Computed values

compound; space group; system; method; mean atomic volume [Å³/atom]
GeSi5; P3m1; -; rSCAN; 21
Au2In; No. 194; 15 GPa; PET-OMat-S (machine-learned potential); 18